First-principles data

Crystal, Case, Functional, Remark, Energy above the lowest structure found for this film [meV per cation]
"slab model of the orthorhombic Pca21 ZrO2 (101) surface (free-standing, 8 cation layers)", "bulk P along [001], 2 surface oxygen per face per 37 Å² cell replaced, each by 2 fluorine atoms", r2SCAN+rVV10, not checked against measurements; includes the effect of the field from its faces' net charge; it may have no barrier to the lower form; only metastable, 76